At the LAK on r2SCAN geometries level, a Zn atom (bonded to 4 O; 3.70 Å from the defect) at interstitial H (charge -1; as a hydroxyl; nearest metals Zn at 2.4 Å, Zn at 2.5 Å, Zn at 2.5 Å, Zn at 2.6 Å and Ga at 2.8 Å) in gallium zinc oxide (amorphous, 1 Ga per 5 Zn) (remark: such values missed their lab check; a learned potential made the glass; metals trap two of the electrons, and in HSE06 such forms are almost never as stable as charge +1; includes a lasting rearrangement of the glass) shows a quadrupole coupling C_Q of ⁶⁷Zn of 16.0 MHz. At the LAK on r2SCAN geometries level, a Zn atom (bonded to 4 O at 1.90 to 2.03 Å) (the higher in coupling of 2 such) in amorphous In-Zn oxide (In:Zn = 1:3) (defect-free, quenched sample 7) (remark: such values missed their lab check; a learned potential made the glass; the sign means little, as η is near 1) shows a quadrupole coupling C_Q of ⁶⁷Zn of 17.1 MHz. According to r2SCAN, a Zn atom (neighbours O at 1.94, 1.98 and 1.99 Å; H at 1.67 Å; nearest metal Zn at 2.98 Å; 1.67 Å from the defect) at an O vacancy holding one H (charge -1; as H on metal; the missing O was bonded to 3 In and 1 Zn; nearest metals In at 2.2 Å, In at 2.2 Å, Zn at 2.3 Å, In at 2.3 Å and In at 3.1 Å) in indium zinc oxide (amorphous, 1 In per 2 Zn) (remark: such values missed their lab check; a learned potential made the glass; it may ionize in a larger cell; metals trap two of the electrons, and in HSE06 such forms are almost never as stable as charge +1) has a quadrupole coupling C_Q of ⁶⁷Zn of 24.1 MHz and a field-gradient asymmetry η of 0.35.